First-principles data

formula  symmetry  functional  result
Mg3PtAu  Fmmm  DFT-r2SCAN  imaginary part of the interband dielectric function at 3 eV 6.9; imaginary part of the interband dielectric function at 5 eV 4.2
Sr$_2$Cu$_6$Al$_3$  R$\bar{3}$c  DFT-r2SCAN  imaginary part of the interband dielectric function at 0.5 eV 57; imaginary part of the interband dielectric function at 0.75 eV 56; imaginary part of the interband dielectric function at 1 eV 52; imaginary part of the interband dielectric function at 1.25 eV 42; imaginary part of the interband dielectric function at 1.5 eV 28; imaginary part of the interband dielectric function at 2 eV 18